CaMgPH [R-3m] (+2% (11-20) biaxial strain, out-of-plane dimension fixed) was studied in HSE03, where its min. optical phonon freq. at Γ (imag. as negative) equals 112.0 cm⁻¹. Within r²SCAN, Zn3SSeTe [Cm] (+3.38% shear, axes [001] and [010]) is found to have a mean nearest-neighbor separation of 2.406 angstrom, a minimum first-shell distance around Se of 2.456 angstrom and a maximum first-shell bond length around selenium of 2.483 angstrom. Within r²SCAN, Hf2WCu [P4/mmm] is found to have a volume per atom of 18 A^3/atom. Within GFN1-xTB (tight binding), B3N2As [I-4m2] (uniaxial strain ε = -2.4% along [001]) is found to have a theoretical bandgap energy of 3.3 eV. Within RPA@r2SCAN, K2SbO3F [I4mm] is found to have an E_form of -2.0 eV atom⁻¹. Within LDA, NaLiZnSnSe4 [Pc] (remark: doubtful: it includes the strain energy of another functional's geometry) is found to have an E_form of -0.7 eV atom⁻¹. Within r²SCAN, Ta3MoSi2 [Fmm2] is found to have a density of electronic states g(E) within roughly 0.2 eV on either side of the Fermi level of 0.727 states/eV per atom, a free-carrier plasma energy averaged over all directions of 3.806 eV and a bulk resistivity × MFP, directional mean of 12.98 10⁻¹⁶ Ω m². SrMg2Sn2 [I4/mmm] (uniaxial strain ε = -1.2% along [110]) was studied in vdW-DF-cx, where its volume per atom equals 28 A^3/atom. Within r²SCAN, CaHfPt2Sn [I-4m2] (same cell size and shape as CaTiPt2Sn) is found to have a min. optical phonon freq. at Γ (imag. as negative) of 86.94 cm⁻¹. Within PET-OMat-S (machine-learned potential), AgCuHgSiTe4 [I-4] is found to have an elastic tensor component C44 of 24.01 GPa, a ν_VRH of 0.329, a vL (polycrystal) of 3.221 km s⁻¹, a shear sound speed (polycrystalline) of 1.625 km s⁻¹ and a θD^el of 173.5 K. Within HSE06, MgGe3O4 [I4mm] is found to have a theoretical bandgap energy of 2.6 eV. YNiNS [R-3m] was studied in r²SCAN (remark: doubtful: it includes the strain energy of another functional's geometry), where its E_form equals -0.8 eV atom⁻¹. Within GGA-PBEsol, Li2BaP2 [I4/mmm] (remark: doubtful: the gap is so narrow that the bands may be crossed or inverted) is found to have a theoretical bandgap energy of 0.0 eV. Within LDA, Ca2SnTe3 [Immm] (uniaxial strain ε = -2% along [010]) is found to have a volume per atom of 30 A^3/atom. In2Ga4SbP5 [Cm] was studied in LDA (remark: doubtful: it includes the strain energy of another functional's geometry), where its mixing energy relative to InGa2P3 and InGa2Sb3 in the Cmc21 structure equals 41.48 meV atom⁻¹. TiAs2O6Cl2 [P-3] was studied in rVV10, where its largest normal-mode wavenumber at the simulation cell's Brillouin-zone center equals 869.8 cm⁻¹.